| Compound | Space group | Theory | Result |
|---|---|---|---|
| KTbGeSeS3 | P212121 | PBEsol, with faces that a learned potential relaxed and DFT didn't | formation energy of a 5 nm particle, from slabs that a learned potential relaxed and DFT didn't -1.163 eV per atom |
| Tl2ZnCl4 | Pnma | r2SCAN+rVV10 | formation energy -1.33 eV per atom |
| Al2TiO5 (aluminum titanate) | Cc, no. 9 | DFT (r2SCAN) | net magnetic moment 0.00 μB per atom |
| Hf2PaAcN4 | R-3m, no. 166 | DFT (r2SCAN) | mean surface energy of the equilibrium shape 1.26 J/m²; share of the equilibrium shape on its main form of face 45 %; flatness of the equilibrium shape 1.22; elongation of the equilibrium shape 1; sphericity of the equilibrium shape 0.89; formation energy of a 5 nm particle -1.540 eV per atom |
| YBaGe(101) | Pnma, no. 62 | DFT (r2SCAN) | work function 1.98 eV |
| Sc2TeSe | Fd-3m, no. 227 | DFT (r2SCAN) | shear modulus 39 GPa; Young's modulus 99 GPa |
| PtTe2 | P-3m1 | r2SCAN+D4 | shear modulus 34 GPa; Young's modulus 84 GPa |
| Ga7InAs8 | F-43m, no. 216 | r2SCAN+rVV10 | bulk modulus 72 GPa |
| Al2Be3P4 | I-42m, no. 121 | DFT (r2SCAN) | density 2.31 g/cm³; energy above competing phases 62 meV/atom; cohesive energy 4.02 eV/atom |
| Al21NiLaNa2O35 | P-1, no. 2 | hybrid DFT (HSE06) | calculated least direct gap 4.99 eV |
| W3SeS5 | Cm, no. 8 | HSE06+D3 | calculated band gap 1.27 eV |
| Ta2VC3 | P-3m1 | DFT (r2SCAN) | volume 10.5 Å³ per atom |